First-principles data

* MgZn7Se8 (F-43m), interstitial Cr, an ordered alloy: HSE06 nearest-neighbor Cr-Se distance (charge state +2) 2.67 Å, nearest-neighbor Cr-Se distance (charge state +1) 2.56 Å